Calculated properties

Ta4Mo3Ir (space group Im-3m, #229) was studied in r2SCAN meta-GGA, where its bulk modulus K equals 257 GPa.

the ScTiP (1 0 1) surface (space group Pnma, #62) was studied in r2SCAN meta-GGA, where its workfunction equals 3.42 eV.

Within a hydrogen-like model (on r2SCAN+rVV10's band mass), an interstitial F atom in ordered GaSb0.25As0.75 (space group P-43m, #215) (remark: a hydrogen-like estimate) is found to have an acceptor charge transition level referenced to the VBM of 0.03 eV and a depth of the defect's deepest level from the nearer band edge of 0.03 eV.

the rock-salt yttrium(III) phosphide (1 0 0) surface (space group Fm-3m, #225) was studied in r2SCAN+rVV10, where its workfunction equals 4.11 eV.